| formula | symmetry | system | theory | remark | result |
|---|---|---|---|---|---|
| corundum (Al2O3) | - | Cl(i) center | r2SCAN meta-GGA | this charge state isn't settled | QTAIM charge of the Cl atom with the defect in the +5 charge state 1.99 e |
| cubic BP | - | Cl(i) center | r2SCAN meta-GGA | - | QTAIM charge of the Cl atom with the defect in the +1 charge state -0.93 e; QTAIM charge of the Cl atom with the defect in the 0 charge state -0.88 e |
| diamond cubic Si | Fd-3m | Cl on Si's site | r2SCAN meta-GGA | may be far off, from a poor partition | QTAIM charge of the Cl atom with the defect in the +2 charge state -0.70 e; QTAIM charge of the Cl atom with the defect in the +1 charge state -0.71 e; QTAIM charge of the Cl atom with the defect in the 0 charge state -0.77 e |
| cuprite Cu2O | - | Cl(i) center | r2SCAN meta-GGA | - | QTAIM charge of the Cl atom with the defect in the 0 charge state -0.61 e; QTAIM charge of the Cl atom with the defect in the -1 charge state -0.69 e |
| cubic perovskite O3SrTi | - | Cl(i) center | r2SCAN meta-GGA | the guest may have taken a host atom's site | QTAIM charge of the Cl atom with the defect in the +1 charge state -0.71 e; QTAIM charge of the Cl atom with the defect in the -1 charge state -0.71 e |